Calculated properties

1. Co2Al5 (space group P63/mmc), Ru substituting for Al (next to 6 Al and 6 Co), 1 in 20: DFT-PBEsol substitution energy 0.97 eV
2. TiPd5Sb (space group P4/mmm, #123), point defect Cd_Sb, 1/4 substitution: DFT-HSE06 substitution energy 0.04 eV
3. Ti4WRu3 (space group P4/mmm, #123): DFT-r2SCAN lattice constant a 3.074 Å, lattice constant c 12.52 Å
4. Ba6Pt2Au (space group P-31m), Sr substituting for Ba, 1 in 18: vdW-DF-cx density of states within about 0.4 eV of the Fermi level 0.544 states/eV per atom
5. NbCoGe (space group Pnma), (001) surface, 10.6 Å film: DFT-HSE06 density of states within about 0.2 eV of the Fermi level 0.396 states/eV per atom
6. γ-copper molybdate (space group P-1, #2), point defect Fe_Cu (site 1 of 3), 1/6 substitution: DFT-r2SCAN lattice constant a 6.372 Å, lattice constant b 7.868 Å, lattice constant c 9.654 Å, mean distance from the doped site to its 4 nearest neighbours 1.973 Å, change in volume per atom -0.678 %
7. Ca4RhAu3 (space group R-3m, #166), point defect Rh_Au^× (14-fold site), cell size N_atoms = 32: DFT-HSE06 density of states within about 0.4 eV of the Fermi level 0.360 states/eV per atom
8. WRu2Si, (110) film, about 8 Å thick (on the ordered crystal's own axes): DFT-HSE06 density of states within about 0.2 eV of the Fermi level 0.420 states/eV per atom
9. Ti5NbAl6 (space group Immm, #71): DFT-HSE06 density of states within about 0.4 eV of the Fermi level 0.521 states/eV per atom
10. Nb2Mo2WAl (space group Cm, #8): revTPSS (remark: doubtful: it includes the strain energy of another functional's geometry) energy of mixing from Mo4WAl and Nb4WAl in the C2/m structure 4.709 meV/atom
11. CdZn3S3Se (space group P3m1, #156), point defect v_Zn^× (next to 4 S), relative to the pure elements, supercell of 32 atoms: DFT-HSE06 (remark: doubtful: it includes the strain energy of another functional's geometry) defect formation energy 5.19 eV
12. Hf2TaMoSi2 (space group Pmc2_1, #26): DFT-PBEsol energy of formation -0.78 eV/atom
13. AgCN4H4 (space group P-1), neutral N-on-Ag antisite, 40-atom cell: HSE06+D3(BJ) (remark: doubtful: differences from other cells or methods may come from unequal k-meshes, smearings or other settings) largest spin moment on one atom 1.009 μB
14. Ir3RhIn4 (space group I4/mmm, #139), point defect N_i^×, cell size N_atoms = 32: r2SCAN+SOC density of states within about 0.4 eV of the Fermi level 0.476 states/eV per atom
15. Fe2Ni (space group Pnma): DFT-PBEsol energy of formation 0.03 eV/atom
16. TaTiNb5V5 (space group P2/m): DFT-r2SCAN density 8.178 g/cm³, mean distance to the nearest neighbour 2.681 Å, lattice constant a 5.564 Å, lattice constant b 4.396 Å, lattice constant c 7.873 Å, β of the conventional cell 90.98 °